{"compound": "K2PuHfO6", "space_group": "#225", "method": "r2SCAN", "CBM effective mass [mₑ]": 12.00}
{"compound": "Mg2TiSnO6", "space_group": "#146", "method": "r2SCAN", "CBM effective mass [mₑ]": 1.90}
{"compound": "PtF4", "space_group": "P212121", "method": "r2SCAN", "CBM effective mass [mₑ]": 8.10}
{"compound": "Cs2LiLuBi2", "space_group": "Ibam", "method": "r²SCAN+rVV10", "CBM effective mass [mₑ]": 0.59}
{"compound": "NaAg3O2", "space_group": "#72", "method": "r2SCAN", "CBM effective mass [mₑ]": 1.10}
{"compound": "C2H10N2O6P2Zn2", "space_group": "P21/c", "method": "r²SCAN+rVV10", "CBM effective mass [mₑ]": 1.60}
{"compound": "Tl2TcCl6", "space_group": "#225", "method": "r²SCAN+rVV10", "CBM effective mass [mₑ]": 1.90}
{"compound": "(NO2)IrF6", "space_group": "Cmmm", "method": "r²SCAN+rVV10", "CBM effective mass [mₑ]": 41.00}
{"compound": "gadolinite (Y2Be2FeSi2O10)", "method": "r²SCAN+U", "CBM effective mass [mₑ]": 20.00}
{"compound": "LiMnTiO4", "space_group": "#15", "method": "r²SCAN+U", "CBM effective mass [mₑ]": 2.40}
{"compound": "TlCuNpSe3", "space_group": "#63", "method": "r²SCAN+rVV10", "CBM effective mass [mₑ]": 3.20}
{"compound": "NaCr3V2Se8", "space_group": "#12", "method": "r2SCAN", "CBM effective mass [mₑ]": 0.93}
{"compound": "Sr2MnMoO6", "space_group": "I4/m", "method": "r²SCAN+U", "CBM effective mass [mₑ]": 1.20}
{"compound": "strontium tungsten oxide", "space_group": "#125", "method": "r2SCAN", "CBM effective mass [mₑ]": 1.50}
{"compound": "C6H10N2O2", "space_group": "P-1", "method": "r²SCAN+rVV10", "CBM effective mass [mₑ]": 4.00}
{"compound": "CaCd2ZnO4", "space_group": "P2/m", "method": "r2SCAN", "CBM effective mass [mₑ]": 0.25}
{"compound": "Ba2NbF8", "space_group": "Cm", "method": "r2SCAN", "CBM effective mass [mₑ]": 24.00}
{"compound": "Cs2TaBr4F2", "space_group": "#12", "method": "r²SCAN+rVV10", "CBM effective mass [mₑ]": 20.00}
{"compound": "YMnInBr6", "space_group": "#163", "method": "r²SCAN+U+rVV10", "CBM effective mass [mₑ]": 2.40}
{"compound": "Nd2ZnMnO6", "space_group": "#12", "method": "r²SCAN+U", "CBM effective mass [mₑ]": 1.20}
{"compound": "AgCl2F2", "space_group": "#127", "method": "r²SCAN+rVV10", "CBM effective mass [mₑ]": 2.70}
{"compound": "alpha-MnB2O4", "method": "r²SCAN+U", "CBM effective mass [mₑ]": 7.80}
{"compound": "Li4Zn(NH2)6", "space_group": "#20", "method": "r2SCAN", "CBM effective mass [mₑ]": 0.52}
{"compound": "Ba2Ag2TeSe2", "space_group": "#12", "method": "r²SCAN+rVV10", "CBM effective mass [mₑ]": 0.27}